First-principles data

## LiGaSnSe₄ in I-4, 119Sn nuclear gamma resonance (NGR) spectrum
r2SCAN+rVV10 results
Sn isomer shift relative to CaSnO₃ or SnO₂: 1.58 mm/s
quadrupole splitting ΔE_Q of Sn: 0.02 mm/s
V_zz at the Sn nucleus: -0.28 ×10²¹ V/m²
η of the EFG at Sn: 0.00

## kesterite Ag₂ZnSnTe₄, 119Sn nuclear gamma resonance (NGR) spectrum
r2SCAN+rVV10 results
Sn isomer shift relative to CaSnO₃ or SnO₂: 1.95 mm/s
quadrupole splitting ΔE_Q of Sn: 0.03 mm/s
V_zz at the Sn nucleus: -0.39 ×10²¹ V/m²
η of the EFG at Sn: 0.00